Calculated properties

1. clean ruthenium (0001) surface, reaction HfCp(NMe2)3 → C11H22HfN3* + H* (by C-H scission; HfCp(NMe2)3 = (cyclopentadienyl)tris(dimethylamido)hafnium) at a full inhibitor layer of ethanol (bound by EtOH → C2H5O* + ½ H2; 5.7 per nm²), less one molecule per cell,, supercell area 1.57 nm², p_gas = 10 Pa: transition-state theory on optB88-vdW//r2SCAN+rVV10 (remark: not checked against measurements; an unconfirmed saddle; assumes that the H is carried off; the inhibitors move aside, over an unknown barrier; with estimated vibrations) log10 of the net rate per site in s⁻¹, ignoring competing reactions (150 °C) -9.2, log10 of the net rate per site in s⁻¹, ignoring competing reactions (250 °C) -8.8, log10 of the net rate per site in s⁻¹, ignoring competing reactions (350 °C) -8.5
2. clean molybdenum (110) surface, reaction [C6H5N]H* + GaMe3 → [C6H5N]GaMe2* + CH4 (GaMe3 = trimethylgallium) at a full inhibitor layer of aniline (bound by aniline → C6H6N* + ½ H2; 2.6 per nm²), supercell area 1.54 nm², p_gas = 10 Pa: transition-state theory on r2SCAN+rVV10 (remark: not checked against measurements; with estimated vibrations) log10 of the net rate per site in s⁻¹, ignoring competing reactions (150 °C) -10.2, log10 of the net rate per site in s⁻¹, ignoring competing reactions (250 °C) -8.5, log10 of the net rate per site in s⁻¹, ignoring competing reactions (350 °C) -7.3
3. Si(100)-(2×1), with one H on each dimer atom, reaction Si-H* + Ru(tmm)(CO)3 → Si-Ru(CO)3(tmm·H)* (Ru(tmm)(CO)3 = tricarbonyl(trimethylenemethane)ruthenium), 1.18 nm² cell, gas at 10 Pa: transition-state theory on optB88-vdW//r2SCAN+rVV10 (remark: r2SCAN+rVV10 missed its lab check on sticking probabilities; from a constrained structure, not a true saddle; the product can fall back, so it assumes a further step that takes 1 s; with estimated vibrations) log10 of the net rate per site in s⁻¹, ignoring competing reactions (150 °C) -12.2, log10 of the net rate per site in s⁻¹, ignoring competing reactions (250 °C) -9.7, log10 of the net rate per site in s⁻¹, ignoring competing reactions (350 °C) -8.9, log10 of the net rate per site in s⁻¹, ignoring competing reactions (450 °C) -9.5
4. amorphous TiO2 surface with an OH density of 4.1 nm⁻², reaction [C2H3O2]* + Ru(tmm)(CO)3 → [C2H3O2]Ru(tmm)(CO)2* + CO (Ru(tmm)(CO)3 = tricarbonyl(trimethylenemethane)ruthenium) at a full inhibitor layer of acetic acid (bound by AcOH + OH* → C2H3O2* + H2O; 4.1 per nm²), supercell area 1.46 nm², p_gas = 10 Pa: transition-state theory on optB88-vdW//r2SCAN+rVV10 (remark: not checked against measurements; an unconfirmed saddle; one patch of a glass that a learned potential made; with estimated vibrations) log10 of the net rate per site in s⁻¹, ignoring competing reactions (150 °C) -12.2, log10 of the net rate per site in s⁻¹, ignoring competing reactions (250 °C) -10.1, log10 of the net rate per site in s⁻¹, ignoring competing reactions (350 °C) -8.6
5. methylated amorphous SiO2 (a model of SiOCH), with 2.8 Si-CH3 and 1.4 OH per nm², reaction Si(nBu)(OH)3 → C4H11O3Si* + H* (by O-H scission, opening one of the surface's Si-O bonds; Si(nBu)(OH)3 = butyltrihydroxysilane), 1.45 nm² cell, gas at 10 Pa: transition-state theory on ωB97M-V//r2SCAN+rVV10 (remark: r2SCAN+rVV10 missed its lab check on sticking probabilities; one patch of a glass that a learned potential made; the product can fall back, so it assumes a further step that takes 1 s; the slab may have a lower form) log10 of the net rate per site in s⁻¹, ignoring competing reactions (150 °C) -0.7, log10 of the net rate per site in s⁻¹, ignoring competing reactions (250 °C) -1.6, log10 of the net rate per site in s⁻¹, ignoring competing reactions (350 °C) -3.7, log10 of the net rate per site in s⁻¹, ignoring competing reactions (450 °C) -5.3
6. TiN (100), bare, reaction MoCl5 → MoCl4* + Cl* at a full inhibitor layer of 1,2,4-triazole (bound by triazole → C2H2N3* + ½ H2; 5.6 per nm²), supercell area 1.78 nm², p_gas = 10 Pa: transition-state theory on optB88-vdW//r2SCAN+rVV10 (remark: not checked against measurements; its electronic state is in doubt; the product can fall back, so it assumes a further step that takes 1 s; with estimated vibrations) log10 of the net rate per site in s⁻¹, ignoring competing reactions (250 °C) -7.5, log10 of the net rate per site in s⁻¹, ignoring competing reactions (400 °C) -7.1, log10 of the net rate per site in s⁻¹, ignoring competing reactions (550 °C) -8.4
7. Cu2O(100) with a bridging OH density of 5.6 nm⁻², as a model of the native oxide on Cu, reaction Mo(cht)(CO)3 → C10H7MoO3* + H* (by C-H scission; Mo(cht)(CO)3 = tricarbonyl(cycloheptatriene)molybdenum), supercell area 1.43 nm², p_gas = 10 Pa: transition-state theory on r2SCAN+rVV10 (remark: this method missed its lab check on sticking probabilities; a by-product's leaving isn't counted; the product can fall back, so it assumes a further step that takes 1 s; with estimated vibrations) log10 of the net rate per site in s⁻¹, ignoring competing reactions (150 °C) -18.1, log10 of the net rate per site in s⁻¹, ignoring competing reactions (250 °C) -17.6, log10 of the net rate per site in s⁻¹, ignoring competing reactions (350 °C) -17.2, log10 of the net rate per site in s⁻¹, ignoring competing reactions (450 °C) -17.0
8. clean tungsten (110) surface, reaction AcOH → C2H3O2* + H* (by C-H scission; AcOH = acetic acid), supercell area 1.13 nm², p_gas = 10 Pa: transition-state theory on optB88-vdW//r2SCAN+rVV10 (remark: r2SCAN+rVV10 missed its lab check on sticking probabilities; assumes that the H is carried off; the adsorbed molecule has a nearly broken bond) log10 of the net rate per site in s⁻¹, ignoring competing reactions (150 °C) 2.6, log10 of the net rate per site in s⁻¹, ignoring competing reactions (250 °C) 4.2, log10 of the net rate per site in s⁻¹, ignoring competing reactions (350 °C) 4.4, log10 of the net rate per site in s⁻¹, ignoring competing reactions (450 °C) 4.3
9. β-phase Si3N4(0001) covered by 6.0 OH and 6.0 NH per nm², reaction O-[C3H9Si]* + Ru(EtCp)2 → O-Ru(EtCp)* + [C3H9Si]EtCp (Ru(EtCp)2 = bis(ethylcyclopentadienyl)ruthenium) at a full inhibitor layer of (dimethylamino)trimethylsilane (bound by SiMe3(NMe2) + H* → SiC3H9* + C2H7N; 2.0 per nm²), less one molecule per cell,, supercell area 1.50 nm², p_gas = 10 Pa: transition-state theory on rev-vdW-DF2//r2SCAN+rVV10 (remark: not checked against measurements; from a constrained structure, not a true saddle; the final products' energy is unknown; the slab has a lower form; with estimated vibrations) log10 of the net rate per site in s⁻¹, ignoring competing reactions (150 °C) -58.2, log10 of the net rate per site in s⁻¹, ignoring competing reactions (250 °C) -47.3, log10 of the net rate per site in s⁻¹, ignoring competing reactions (350 °C) -39.9
10. amorphous HfO2 surface with an OH density of 6.7 nm⁻², reaction O-[C5H13O2Si]* + Hf(NMe2)4 → O-Hf(NMe2)3* + [C5H13O2Si]NMe2* (Hf(NMe2)4 = tetrakis(dimethylamido)hafnium) at a full inhibitor layer of trimethoxy(propyl)silane (bound by Si(nPr)(OMe)3 + H* → SiC5H13O2* + CH4O; 2.5 per nm²), less one molecule per cell,, supercell area 1.19 nm², p_gas = 10 Pa: transition-state theory on optB88-vdW//r2SCAN+rVV10 (remark: not checked against measurements; a by-product's leaving isn't counted; from a constrained structure, not a true saddle; one patch of a glass that a learned potential made; other bonds change too; the product can fall back, so it assumes a further step that takes 1 s; the true top may be higher; with estimated vibrations) log10 of the net rate per site in s⁻¹, ignoring competing reactions (150 °C) -16.3, log10 of the net rate per site in s⁻¹, ignoring competing reactions (250 °C) -17.2, log10 of the net rate per site in s⁻¹, ignoring competing reactions (350 °C) -17.7
11. bare tetragonal W2N(001), of the β-Mo2N type, reaction SiMe3(NMe2) → C5H14NSi* + H* (by C-H scission, on the surface's metal atoms; SiMe3(NMe2) = (dimethylamino)trimethylsilane), supercell area 1.46 nm², p_gas = 10 Pa: transition-state theory on r2SCAN+rVV10 (remark: this method missed its lab check on sticking probabilities; a structure isn't fully relaxed; the slab has a lower form) log10 of the net rate per site in s⁻¹, ignoring competing reactions (150 °C) 4.4, log10 of the net rate per site in s⁻¹, ignoring competing reactions (250 °C) 4.3, log10 of the net rate per site in s⁻¹, ignoring competing reactions (350 °C) 4.3, log10 of the net rate per site in s⁻¹, ignoring competing reactions (450 °C) 4.3
12. amorphous InGaZnO4 with 6.9 OH per nm², reaction Ru(tmm)(CO)3 → Ru(tmm)(CO)2* + CO (Ru(tmm)(CO)3 = tricarbonyl(trimethylenemethane)ruthenium) at a full inhibitor layer of (dimethylamino)trimethylsilane (bound by SiMe3(NMe2) + H* → SiC3H9* + C2H7N; 3.4 per nm²), less one molecule per cell,, 1.16 nm² cell, gas at 10 Pa: transition-state theory on r2SCAN+rVV10 (remark: not checked against measurements; from a constrained structure, not a true saddle; one patch of a glass that a learned potential made; the slab has a lower form; with estimated vibrations) log10 of the net rate per site in s⁻¹, ignoring competing reactions (150 °C) -22.9, log10 of the net rate per site in s⁻¹, ignoring competing reactions (250 °C) -18.7, log10 of the net rate per site in s⁻¹, ignoring competing reactions (350 °C) -15.7
13. amorphous Al2O3 surface with an OH density of 7.2 nm⁻², reaction O-H* + MoOF4 → O-MoOF3* + HF at a full inhibitor layer of aniline (bound by aniline + OH* → C6H6N* + H2O; 4.5 per nm²), supercell area 1.11 nm², p_gas = 10 Pa: transition-state theory on rev-vdW-DF2//r2SCAN+rVV10 (remark: not checked against measurements; from a constrained structure, not a true saddle; includes a rearrangement of the surface; one patch of a glass that a learned potential made; other bonds change too; the slab has a lower form; the true top may be higher; with estimated vibrations) log10 of the net rate per site in s⁻¹, ignoring competing reactions (250 °C) -17.9, log10 of the net rate per site in s⁻¹, ignoring competing reactions (400 °C) -14.1, log10 of the net rate per site in s⁻¹, ignoring competing reactions (550 °C) -11.7
14. bare Cu(111), reaction Ta(NMe2)5 → Ta(NMe2)4* + NMe2* (Ta(NMe2)5 = pentakis(dimethylamido)tantalum) at a full inhibitor layer of butanethiol (bound by BuSH → C4H9S* + ½ H2; 6.1 per nm²), 1.48 nm² cell, gas at 10 Pa: transition-state theory on r2SCAN+rVV10 (remark: not checked against measurements; a higher saddle may lie on the way; a product has no bond to the surface, and might desorb; a surface atom is drawn up, over an unknown barrier; from a constrained structure, not a true saddle; the product can fall back, so it assumes a further step that takes 1 s; with estimated vibrations) log10 of the net rate per site in s⁻¹, ignoring competing reactions (150 °C) -44.1, log10 of the net rate per site in s⁻¹, ignoring competing reactions (250 °C) -38.5, log10 of the net rate per site in s⁻¹, ignoring competing reactions (350 °C) -34.7
15. hydroxylated ZrO2(-111) in the monoclinic phase, with 4.5 bridging OH/nm², reaction O-H* + MoO2Cl2 → O-MoO2Cl* + HCl, supercell area 1.33 nm², p_gas = 10 Pa: transition-state theory on r2SCAN+rVV10 (remark: this method missed its lab check on sticking probabilities; a higher saddle may lie on the way; includes a rearrangement of the surface; the saddle covers only part of the step) log10 of the net rate per site in s⁻¹, ignoring competing reactions (150 °C) 4.3, log10 of the net rate per site in s⁻¹, ignoring competing reactions (250 °C) 4.2, log10 of the net rate per site in s⁻¹, ignoring competing reactions (350 °C) 4.2, log10 of the net rate per site in s⁻¹, ignoring competing reactions (450 °C) 4.1
16. amorphous WO3 with 4.1 OH per nm² (a model of tungsten's native oxide), reaction Ru(tmm)(CO)3 → C7H5O3Ru* + H* (by C-H scission; Ru(tmm)(CO)3 = tricarbonyl(trimethylenemethane)ruthenium), 1.46 nm² cell, gas at 10 Pa: transition-state theory on rev-vdW-DF2//r2SCAN+rVV10 (remark: this method missed its lab check on sticking probabilities; one patch of a glass that a learned potential made; the product can fall back, so it assumes a further step that takes 1 s; with estimated vibrations) log10 of the net rate per site in s⁻¹, ignoring competing reactions (150 °C) -25.8, log10 of the net rate per site in s⁻¹, ignoring competing reactions (250 °C) -23.6, log10 of the net rate per site in s⁻¹, ignoring competing reactions (350 °C) -22.0, log10 of the net rate per site in s⁻¹, ignoring competing reactions (450 °C) -20.9
17. bare (001) face of TiSi2 in the C54 structure (Strukturbericht notation), reaction Hf(NMe2)4 → C8H23HfN4* + H* (by C-H scission; Hf(NMe2)4 = tetrakis(dimethylamido)hafnium), supercell area 1.57 nm², p_gas = 10 Pa: transition-state theory on optB88-vdW//r2SCAN+rVV10 (remark: r2SCAN+rVV10 missed its lab check on sticking probabilities; assumes that the H is carried off; the slab has a lower form; with estimated vibrations) log10 of the net rate per site in s⁻¹, ignoring competing reactions (150 °C) 1.0, log10 of the net rate per site in s⁻¹, ignoring competing reactions (250 °C) 3.2, log10 of the net rate per site in s⁻¹, ignoring competing reactions (350 °C) 4.0, log10 of the net rate per site in s⁻¹, ignoring competing reactions (450 °C) 4.0